First-principles data

At the rev-vdW-DF2 level, one Ca atom on free-standing monolayer 1H-NbS2 with two S vacancies, one in each face and as close as they can be (remark: the same calculation in r2SCAN+rVV10 missed its lab check) shows a penetration transition-state energy vs. free atom of -1.82 eV, a transition-state energy for passing through the sheet, relative to bulk Ca of 0.04 eV and a ΔETS for passing through the sheet (ref. adatom on pristine sheet) of 3.35 eV.
According to RPBE on r2SCAN+rVV10 geometries, single Cs atom on freestanding pristine monolayer 1T-HfSe2 (remark: the same calculation in r2SCAN+rVV10 missed its lab check; may not be converged) has a penetration transition-state energy vs. free atom of 4.77 eV.
According to RPBE on r2SCAN+rVV10 geometries, one Rh atom on free-standing monolayer 1H-MoS2 with O substituting both S atoms of one column (remark: the same calculation in r2SCAN+rVV10 missed its lab check) has a penetration transition-state energy vs. free atom of 1.52 eV and a ΔETS for passing through the sheet (ref. adatom on pristine sheet) of 3.88 eV.
According to r2SCAN+rVV10, one Sb atom on free-standing monolayer 1H-MoS2 with a 21.8° tilt boundary of pentagons and heptagons, with Mo-Mo bonds (remark: this method missed its lab check; the saddle is unconfirmed) has a penetration transition-state energy vs. free atom of 0.39 eV, a transition-state energy for passing through the sheet, relative to bulk Sb of 3.18 eV and a ΔETS for passing through the sheet (ref. adatom on pristine sheet) of 0.67 eV.
At the r2SCAN+rVV10 level, Ta single atom + V_S(top) in free-standing GaS monolayer (remark: this method missed its lab check; the top is a crossing of two electronic states) shows a penetration transition-state energy vs. free atom of -2.31 eV, a transition-state energy for passing through the sheet, relative to bulk Ta of 5.99 eV and a ΔETS for passing through the sheet (ref. adatom on pristine sheet) of 0.43 eV.
According to RPBE on r2SCAN+rVV10 geometries, one Ag atom on free-standing pristine monolayer 1T-ZrS2 (remark: the same calculation in r2SCAN+rVV10 missed its lab check; may not be converged) has a penetration transition-state energy vs. free atom of 1.93 eV.
At the RPBE on r2SCAN+rVV10 geometries level, isolated Nb atom on a suspended pristine 1H-MoS2 monolayer (remark: the same calculation in r2SCAN+rVV10 missed its lab check) shows a penetration transition-state energy vs. free atom of 0.21 eV.
At the rev-vdW-DF2 on r2SCAN+rVV10 geometries level, single W atom on freestanding monolayer 1H-MoS2 with one Mo and its six coordinating S atoms removed (remark: the same calculation in r2SCAN+rVV10 missed its lab check; includes a lasting relaxation of the sheet; the empty opening is metastable) shows a penetration transition-state energy vs. free atom of -8.58 eV and a ΔETS for passing through the sheet (ref. adatom on pristine sheet) of -6.44 eV.
At the rev-vdW-DF2 on r2SCAN+rVV10 geometries level, lone tantalum atom on a free-standing one-layer 1H-WS2 membrane with a top-side S vacancy dimer (remark: the same calculation in r2SCAN+rVV10 missed its lab check; the highest hop lies on one face, not in the crossing) shows a penetration transition-state energy vs. free atom of -2.08 eV and a ΔETS for passing through the sheet (ref. adatom on pristine sheet) of 0.16 eV.
At the RPBE on r2SCAN+rVV10 geometries level, single Y atom on freestanding pristine monolayer 1T-SnS2 (remark: the same calculation in r2SCAN+rVV10 missed its lab check; a lower path may be missing; may not be converged) shows a penetration transition-state energy vs. free atom of -3.54 eV.
According to RPBE on r2SCAN+rVV10 geometries, one Au atom on free-standing graphene with a six-atom hole (one ring) whose 6 rim atoms are replaced by O (remark: the same calculation in r2SCAN+rVV10 missed its lab check; the saddle is unconfirmed) has a penetration transition-state energy vs. free atom of 0.84 eV and a ΔETS for passing through the sheet (ref. adatom on pristine sheet) of 0.63 eV.
At the RPBE on rev-vdW-DF2 geometries level, one Cr atom on a free-standing trigonal-prismatic (1H) NbS2 monolayer lacking one S atom in the upper face and the S atom directly beneath it (remark: the same calculation in r2SCAN+rVV10 missed its lab check) shows a penetration transition-state energy vs. free atom of -0.74 eV and a ΔETS for passing through the sheet (ref. adatom on pristine sheet) of 2.53 eV.